DFT results

Q: What does PBEsol give for Lu2Ga2SiGe3O14 (C2/m) (remark: doubtful: the cell and its end members may not have kept one structure)?
A: The enthalpy of mixing ΔH_mix from the R-3m end members Lu4SiGe3O14 and Ga4SiGe3O14 is -1.313 meV atom⁻¹.

Q: What does PBEsol0 give for Lu3GaSiGe3O14 (C2/m) (remark: doubtful: it includes the strain energy of another functional's geometry)?
A: The enthalpy of mixing ΔH_mix from the R-3m end members Lu4SiGe3O14 and Ga4SiGe3O14 is -14.04 meV atom⁻¹.